{"formula": "α-tricalcium dinitride", "xc": "r2SCAN", "VB1–VB2 splitting [eV]": 0.00}
{"formula": "AcGaSe2", "sg": "P21/m", "xc": "r2SCAN+rVV10", "VB1–VB2 splitting [eV]": 0.00}
{"formula": "Sn2Sb2Se5", "sg": "P-3m1", "xc": "r2SCAN+rVV10", "VB1–VB2 splitting [eV]": 0.36}
{"formula": "Ba2Pa(SH)S4", "sg": "Cmc21", "xc": "r2SCAN+rVV10", "VB1–VB2 splitting [eV]": 0.00}
{"formula": "ZnSc2F8", "sg": "C2/m", "xc": "r2SCAN", "VB1–VB2 splitting [eV]": 0.37}
{"formula": "C12H8Br2O2S", "sg": "C2/c", "xc": "r2SCAN+rVV10", "VB1–VB2 splitting [eV]": 0.00}
{"formula": "Ba3HfO9Zr2", "sg": "P-3m1", "xc": "r2SCAN", "VB1–VB2 splitting [eV]": 0.00}
{"formula": "Tl2Tb2HfSe6", "sg": "C2/m", "xc": "r2SCAN+rVV10", "VB1–VB2 splitting [eV]": 0.53}
{"formula": "CsH2ICl8", "sg": "P-1", "xc": "r2SCAN+rVV10", "VB1–VB2 splitting [eV]": 0.22}
{"formula": "AuBa2InO4", "sg": "P4/mmm", "xc": "r2SCAN", "VB1–VB2 splitting [eV]": 0.04}
{"formula": "C14H20Cl4N2O4U", "sg": "P-1", "xc": "r2SCAN+rVV10", "VB1–VB2 splitting [eV]": 0.39}
{"formula": "Ag3PoF7", "sg": "Cm", "xc": "r2SCAN", "VB1–VB2 splitting [eV]": 0.00}
{"formula": "NaAu(CN3S2)2·3H2O", "sg": "P-1", "xc": "r2SCAN+rVV10", "VB1–VB2 splitting [eV]": 0.01}
{"formula": "N2OTi2", "sg": "P1", "xc": "r2SCAN", "VB1–VB2 splitting [eV]": 0.05}
{"formula": "Ba2BiInO6", "sg": "Pn-3", "xc": "r2SCAN", "VB1–VB2 splitting [eV]": 0.00}
{"formula": "B2K2La2O7", "sg": "P21/c", "xc": "r2SCAN", "VB1–VB2 splitting [eV]": 0.00}
{"formula": "C14H12Fe2N2O6", "sg": "P21/c", "xc": "r2SCAN+rVV10", "VB1–VB2 splitting [eV]": 0.00}
{"formula": "actinium oxide iodide", "sg": "P4/nmm", "xc": "r2SCAN+rVV10", "VB1–VB2 splitting [eV]": 0.00}
{"formula": "lithium rhenate(VII)", "sg": "P-1", "xc": "r2SCAN", "VB1–VB2 splitting [eV]": 0.00}
{"formula": "monoclinic disilver carbonate", "xc": "r2SCAN", "VB1–VB2 splitting [eV]": 0.92}
{"formula": "Ag2Ta4O11", "sg": "R-3c", "xc": "r2SCAN", "VB1–VB2 splitting [eV]": 0.00}
{"formula": "InO3Ta", "sg": "C2/m", "xc": "r2SCAN", "VB1–VB2 splitting [eV]": 0.20}
{"formula": "Cs3PrSe6Tm2", "sg": "C2/m", "xc": "r2SCAN+rVV10", "VB1–VB2 splitting [eV]": 0.00}
{"formula": "Rb2TlBr5", "sg": "I4mm", "xc": "r2SCAN+rVV10", "VB1–VB2 splitting [eV]": 0.26}